Calculated properties

| Compound | Space group | System | Theory | Mean bond length d_Be–Sb from the defect Be to its 3 nearest Sb atoms (64-atom host supercell, 1×1×1 k-mesh) [Å] |
|---|---|---|---|---|
| zinc-blende GaSb | F4̄3m, cubic | defect pair of a Te dopant on a Sb site and a Be dopant on a Ga site, q = 0, C3v | HSE06 at r2SCAN's lattice | 2.474 |